amorphous multicomponent oxide with In, Ga and Zn cations in a mole ratio of 1:2:1, In atom (bonded to 5 O; 3.50 Å from the defect) at an O vacancy holding one H (charge -1; as H on metal; the missing O was bonded to 3 In and 1 Ga; nearest metals Ga at 2.3 Å, In at 2.3 Å, In at 2.4 Å, In at 2.5 Å and Zn at 3.1 Å); LAK on r²SCAN geometries (remark: such values missed their lab check, which had only other elements; a learned potential made the glass; it may ionize in a larger cell; metals trap two of the electrons, and in HSE06 such forms are almost never as stable as charge +1; includes a lasting rearrangement of the glass; the sign means little, as η is near 1); indium-115 quadrupolar coupling C_Q: 167 MHz
gas-phase DEA reaction HfHCl + e⁻ → HfCl + H⁻; r²SCAN-D4//ωB97X-D3(BJ) (remark: not checked against measurements); thermodynamic energy threshold E_thr at 0 K: 2.33 eV